Computed values

crystal  space group  case  method  remark  result
AuSn2Sb  R-3m  (11-20) surface, 4.2 Å film  HISS  -  calculated energy band gap 0.00 eV
hexagonal Mn2Ge  P63/mmc  -  r2SCAN meta-GGA  -  electronic density of states near the Fermi level (within about 0.4 eV) 0.548 states/eV per atom; spin polarization near EF -23.12 %; largest single-site spin moment (m_max) 3.465 μ_B
InSiTe3  -  In-site Ge (GeIn) in a sheet, on 1 of 6 sublattice sites  DFT (PBEsol)  doubtful  net magnetic moment of the simulation cell (spin only) 0.498 μ_B; largest single-site spin moment (m_max) 0.044 μ_B
tetragonal ordered In0.5Al0.5Se  I4/mcm  -  HSE06 hybrid DFT  -  calculated energy band gap 0.00 eV
trigonal Tl2GeF6  P-3m1  (11-20) slab, d_slab = 8.7 Å  DFT (PBEsol)  -  surface formation energy 0.20 J/m²
cubic RuCuAl2  Fm-3m  (110) slab, d_slab = 8.4 Å  MACE-MPA-0 (machine-learned potential)  -  surface formation energy 1.40 J/m²
monoclinic ordered Cd0.375Zn0.625Te  Cm  Te-site Cl (ClTe) (site 6 of 8), on 1 of 24 sublattice sites  r2SCAN meta-GGA  -  lattice parameter along the a axis 7.666 Å; unit cell dimension b 4.425 Å; c 29.26 Å; average nearest-neighbor distance at the 4-coordinate dopant site 2.735 Å; ΔV/V (per-atom volumes) -0.288 %
orthorhombic YGeBi  Cmcm  (001) slab, d_slab = 10.4 Å  r²SCAN+rVV10+SOC  -  electronic density of states near the Fermi level (within about 0.2 eV) 0.437 states/eV per atom
trigonal V10Si6C  P-31m  vanadium-site Nb (Nb(V)) (site 3 of 3), on 1 of 20 sublattice sites  DFT (PBEsol)  -  substitutional energy -0.16 eV
monoclinic BaWO4  P21/m  (001) slab, d_slab = 7.3 Å  HSE06 hybrid DFT  -  average nearest-neighbor distance 1.973 Å; distance between the top and bottom atomic planes of the slab 5.165 Å; shortest interatomic distance 1.788 Å
Cs2CaMnF6  Fm-3m  Cl substituting for F, 1 in 18  DFT (PBEsol)  -  substitutional energy 2.39 eV
trigonal ordered Al0.5Ga0.5N  P3m1  Ga-site Sn (SnGa), on 1 of 9 sublattice sites  r2SCAN meta-GGA  -  calculated maximum gap around the Fermi energy 2.813 eV; calculated E_LUMO − E_HOMO 0.000 eV
tetragonal ordered ZnS0.25Se0.75  P-4m2  Se-site Te (TeSe) (site 2 of 2), on 1 of 12 sublattice sites  r²SCAN+D3(BJ)-ATM  -  calculated maximum gap around the Fermi energy 1.921 eV; calculated E_LUMO − E_HOMO 1.921 eV
rhombohedral BaIrIn2  R3m  In-site Sn (SnIn) (site 2 of 2), on 1 of 16 sublattice sites  N12  doubtful: it includes the strain energy of another functional's geometry  substitutional energy -0.58 eV
NbV2W9  Immm  -  HSE06 hybrid DFT  -  formation energy -0.08 eV per atom
layered LiRhO2  R-3m  (11-20) surface, 4.6 Å film  vdW-DF2  doubtful: the gap is so narrow that the bands may be crossed or inverted  calculated energy band gap 0.02 eV
monoclinic BaLaNiBiO6  Cm  neutral O monovacancy (VO) (site 3 of 4), 30-atom supercell  r2SCAN meta-GGA  -  largest single-site spin moment (m_max) 1.612 μ_B
tetragonal Y2MnCuC  P4/mmm  -  r2SCAN meta-GGA  not the ground state  electronic density of states near the Fermi level (within about 0.4 eV) 0.541 states/eV per atom; spin polarization near EF -9.13 %; largest single-site spin moment (m_max) 3.073 μ_B
monoclinic Ta4MoSe10  Cm  Ta-site Sb (SbTa) (site 3 of 4), on 1 of 12 sublattice sites  r²SCAN-L  -  electronic density of states near the Fermi level (within about 0.4 eV) 0.490 states/eV per atom
rhombohedral ordered In0.8Ga0.2N  R3m  N-site Sb (SbN) (site 5 of 5), on 1 of 15 sublattice sites  MACE-MPA-0 (machine-learned potential)  -  substitutional energy 2.90 eV
tetragonal TiRu2NiAlSi  I4mm  -  BEEF-vdW  doubtful: it includes the strain energy of another functional's geometry  formation energy -0.64 eV per atom
orthorhombic Li3PS4  Pmn21  neutral Ar at an interstitial site (Ar(i)), 32-atom supercell  PBE0  -  calculated maximum gap around the Fermi energy 4.505 eV; calculated E_LUMO − E_HOMO 4.505 eV
monoclinic IrPt2S6  C2/m  atomically thin sheet, 1-layer slab  rev-vdW-DF2  -  electronic density of states near the Fermi level (within about 0.2 eV) 0.660 states/eV per atom
trigonal NaHgBiF6  P3  neutral H at an interstitial site (H(i)), 27-atom supercell  LC-ωPBE  -  calculated E_LUMO − E_HOMO 6.542 eV; net magnetic moment of the simulation cell (spin only) 1 μ_B; largest single-site spin moment (m_max) 0.363 μ_B
SrBeAsH  P4/nmm  neutral H interstitial, 32-atom cell  r2SCAN meta-GGA  -  maximum host-atom displacement 0.817 Å
triclinic LiFeO3  P1  -  HSE06 hybrid DFT  not the ground state  calculated maximum gap around the Fermi energy 2.369 eV; calculated E_LUMO − E_HOMO 2.369 eV; largest single-site spin moment (m_max) 2.632 μ_B
Hf4Ir3Cu  I4/mmm  -  r2SCAN meta-GGA  -  electronic density of states near the Fermi level (within about 0.4 eV) 0.550 states/eV per atom
monoclinic Sc4TiO4Se4  C2/m  (110) slab, d_slab = 10.1 Å  AM05  -  electron affinity χ 4.88 eV
Mg3Y3AgCuZn  P-6  neutral Y vacancy, 27-atom cell, from the pure elements  HSE06 hybrid DFT  doubtful: it includes the strain energy of another functional's geometry  defect formation enthalpy ΔHf 2.55 eV
ZrIr2Cu  P4/mmm  neutral Zr vacancy, 32-atom cell  r2SCAN meta-GGA  -  electronic density of states near the Fermi level (within about 0.4 eV) 0.797 states/eV per atom
PdAuAg  -  film, in (100) orientation,, roughly 9 angstroms thick, using the ordered phase's crystallographic axes, outermost silver atoms replaced by cadmium  r2SCAN meta-GGA  -  calculated energy band gap 0.00 eV
LiTiSi2O6 pyroxene  -  (001) slab, d_slab = 9.9 Å  PBEsol+U  doubtful: it includes the strain energy of another functional's geometry  surface formation energy 1.75 J/m²